Within r²SCAN molecular dynamics, the recoil ejection of AlF from the surface of fluorinated α-Al2O3(0001), with 15.3 bridging F per nm², then modified (O replaced by 2 F: 0.7 per nm²) (kick along the outward normal to the group AlF as a whole with ligands that it shared with its neighbours, which has 2 Al-O, 3 Al-F and 1 F-Al bonds to the surface and whose Al lies 3.50 Å below the highest atom, 1.37 nm² cell at 0 K) (remark: not checked against measurements; may be off, as the trajectory didn't conserve energy well; it passes close to another atom; the threshold for a recoil of one of its atoms alone could be quite different) is found to have an E<sub>th</sub> (Al ejected as Al<sub>2</sub>F<sub>6</sub>) of 13.6 eV.
The recoil ejection of H from the surface of H-terminated Si(111) (one H per surface Si) after addition of 0.9 HF per nm² (H atom 0.69 Å below the topmost atom, with 1 H-Si bond to the surface, recoil along the outward surface normal, 1.15 nm² cell, 0 K) was studied in r²SCAN molecular dynamics (remark: this method missed its lab check on differences between elements' cohesive energies), where its recoil energy threshold equals 3.55 eV and its E<sub>th</sub>(recoil)/E<sub>removal</sub>(frozen atoms) equals 1.03.